- Hf15Ti4C16As4 [P-3m1]: r²SCAN+rVV10 formation energy from the elements -1.06 eV/atom
- Ti2PTe2 [No. 166]: r²SCAN+rVV10 formation energy from the elements -1.04 eV/atom
- Sr4Te3 [No. 166]: r²SCAN+rVV10 formation energy from the elements -1.69 eV/atom
- TlZr4Te5 [No. 194]: r²SCAN+rVV10 formation energy from the elements -0.96 eV/atom
- Ni18SiSb17 [No. 189]: DFT (r2SCAN) formation energy from the elements -0.25 eV/atom
- La15RuO16Se4S8 [No. 25]: DFT (r2SCAN) formation energy from the elements -2.95 eV/atom
- Hf3Co2CuInSb2 [No. 156]: DFT (r2SCAN) formation energy from the elements -0.52 eV/atom
- RhPd4ZnI [P4/mmm]: DFT (r2SCAN) formation energy from the elements -0.12 eV/atom
- Rb7Hg4TlTe4 [No. 215]: r²SCAN+rVV10 formation energy from the elements -0.81 eV/atom
- PtIn [Pm-3m]: DFT (r2SCAN) formation energy from the elements -0.47 eV/atom
- Fe13Cu2Si4 [No. 166]: DFT (r2SCAN) formation energy from the elements -0.14 eV/atom
- Hf4In2C3 [No. 164]: r²SCAN+rVV10 formation energy from the elements -0.85 eV/atom
- Er3Rh2Ge2Si [Cmcm]: DFT (r2SCAN) formation energy from the elements -1.04 eV/atom
- RbAl2SbTe2 [No. 115]: optB86b-vdW formation energy from the elements -0.57 eV/atom
- A15 Mo3Ge [Pm-3n]: DFT (r2SCAN) formation energy from the elements -0.15 eV/atom [lab value: formation enthalpy -21 kJ/mol]
- YBe2AlB12 [No. 15]: DFT (r2SCAN) formation energy from the elements -0.18 eV/atom